Compound  System  Theory  Remark  Result
the aqueous equilibrium [Bi(NH3)3(H2O)3]³⁺ + NH3 + H2O ⇌ [Bi(NH3)4(H2O)4]³⁺  -  ωB97M-V/C-PCM//B3LYP-D4 with no outer waters  the same calculation in ωB97M-V/SMD missed its lab check  log10 of the complex formation constant at 25 °C 7.6
the aqueous equilibrium [Cu(C3H4N2)(OH)] + C3H3N2⁻ ⇌ [Cu(C3H3N2)2]⁻ + H2O  ligand, in any protonation state: imidazole  LC-ωPBE-D3(BJ)/SMD//B3LYP-D4 with no outer waters  the same calculation in ωB97M-V/SMD missed its lab check; the method's mean absolute error on like measurements is 8.8 log units  log10 of the complex formation constant at 25 °C 7.4
the aqueous equilibrium [Cr(H2O)6]³⁺ + C3H2O4²⁻ ⇌ [Cr(C3H2O4)(H2O)4]⁺ + 2 H2O  ligand, in any protonation state: malonate  PBE0-D3(BJ)/SMD//B3LYP-D4 with 12 explicit outer waters  the same calculation in ωB97M-V/SMD missed its lab check; the method's mean absolute error on like measurements is 2.2 log units  log10 of the complex formation constant at 25 °C 15.3
reaction of [Hg(H$_2$O)$_6$]²⁺ with C$_5$H$_7$O$_2$⁻ in water to give [Hg(C$_5$H$_7$O$_2$)(H$_2$O)$_2$]⁺ and 4 H$_2$O  ligand, in any protonation state: acetylacetonate  ωB97M-V/SMD//B3LYP-D4 with 12 explicit outer waters  this method missed its lab check; the method's mean absolute error on like measurements is 1.8 log units  log10 of the complex formation constant at 25 °C 10.5; standard molar Gibbs energy of reaction at 25 °C -60.0 kJ/mol
the aqueous equilibrium [Bi(H2O)8]³⁺ + SO4²⁻ ⇌ [Bi(SO4)(H2O)6]⁺ + 2 H2O  ligand, in any protonation state: sulfate  ωB97M-V/SMD//B3LYP-D4 with 12 explicit outer waters plus a DLPNO-CCSD(T) correction found without them  the same calculation in ωB97M-V/SMD missed its lab check; the method's mean absolute error on like measurements is 2.3 log units  log10 of the complex formation constant at 25 °C 8.7
the aqueous equilibrium [Co(H2O)6]²⁺ + C4H13N3 ⇌ [Co(C4H13N3)(H2O)3]²⁺ + 3 H2O  ligand, in any protonation state: diethylenetriamine  r2SCAN-D4/SMD//B3LYP-D4 with 12 explicit outer waters  the same calculation in ωB97M-V/SMD missed its lab check; the method's mean absolute error on like measurements is 1.9 log units  log10 of the complex formation constant at 25 °C 12.9
aqueous complexation reaction [TiF(H$_2$O)$_5$]³⁺ + F⁻ = [TiF$_2$(H$_2$O)$_4$]²⁺ + H$_2$O  -  ωB97M-V/C-PCM//B3LYP-D4 with no outer waters  the same calculation in ωB97M-V/SMD missed its lab check  log10 of the complex formation constant at 25 °C 43.0
aqueous-phase displacement of H$_2$O from the [MoCl(H$_2$O)$_5$]²⁺ ion by Cl⁻ to form [MoCl$_2$(H$_2$O)$_4$]⁺  -  PBE0-D3(BJ)/SMD//B3LYP-D4 with no outer waters  the same calculation in ωB97M-V/SMD missed its lab check; the method's mean absolute error on like measurements is 8.8 log units  log10 of the complex formation constant at 25 °C 12.1
ligand exchange reaction [Ba(H$_2$O)$_9$]²⁺ + NH$_3$ → [Ba(NH$_3$)(H$_2$O)$_8$]²⁺ + H$_2$O in water  -  r2SCAN-D4/SMD//B3LYP-D4 with no outer waters  the same calculation in ωB97M-V/SMD missed its lab check; the method's mean absolute error on like measurements is 8.8 log units  log10 of the complex formation constant at 25 °C -1.2
binding of C$_2$H$_7$NO to [In(H$_2$O)$_6$]³⁺ in water to give [In(C$_2$H$_7$NO)(H$_2$O)$_4$]³⁺ and 2 H$_2$O  ligand, in any protonation state: ethanolamine  ωB97M-V/SMD//B3LYP-D4 with 12 explicit outer waters plus a DLPNO-CCSD(T) correction found without them  the same calculation in ωB97M-V/SMD missed its lab check; the method's mean absolute error on like measurements is 2.3 log units; a structure keeps a stray imaginary mode  log10 of the complex formation constant at 25 °C 6.2
substitution of Br⁻ for H$_2$O in [AuBr$_2$(H$_2$O)$_2$]⁺ to form [AuBr$_3$(H$_2$O)] in aqueous solution  -  ωB97M-V/SMD//B3LYP-D4 with 12 explicit outer waters  this method missed its lab check; the method's mean absolute error on like measurements is 1.8 log units  log10 of the complex formation constant at 25 °C 5.9; standard molar Gibbs energy of reaction at 25 °C -33.9 kJ/mol
displacement of one H$_2$O from [Cu(H$_2$O)$_6$]²⁺(aq) by C$_2$H$_3$O$_2$⁻(aq) to form [Cu(C$_2$H$_3$O$_2$)(H$_2$O)$_5$]⁺(aq)  ligand, in any protonation state: acetate  PBE0-D3(BJ)/SMD//B3LYP-D4 with 12 explicit outer waters  the same calculation in ωB97M-V/SMD missed its lab check; the method's mean absolute error on like measurements is 2.2 log units  log10 of the complex formation constant at 25 °C 3.8